{"formula": "orthorhombic Zr₄CN", "sg": "Cmmm, no. 65", "case": "(010) in-plane biaxial strain of +1%", "xc": "DFT-r2SCAN", "lattice constant a [Å]": 7.778, "lattice constant b [Å]": 7.679, "lattice constant c [Å]": 3.390, "density [g/cm³]": 6.412, "mean distance to the nearest neighbour [Å]": 2.292, "shortest distance from Zr to its first shell of neighbours [Å]": 2.272}